Computed values

[r2SCAN] Zr2RuGa3 (P63/mmc): states at the Fermi level = 0.53 per eV per atom
[r2SCAN] BaPt4Ga6 (P-6m2): states at the Fermi level = 0.37 per eV per atom
[r2SCAN] Y2Au4CdIn (P4/mmm): states at the Fermi level = 0.46 per eV per atom
[r2SCAN] Eu2Pd2In (C2/c): states at the Fermi level = 0.65 per eV per atom
[r2SCAN] Ti3FeIr2Ga2Al (Amm2): states at the Fermi level = 0.29 per eV per atom
[r2SCAN] Mg2Ir3PtSi4 (P-4m2): states at the Fermi level = 0.34 per eV per atom
[r2SCAN] Sc3Ir2Zn (P4/mmm): states at the Fermi level = 0.28 per eV per atom
[r2SCAN] YNi5Ge2 (Immm): states at the Fermi level = 0.59 per eV per atom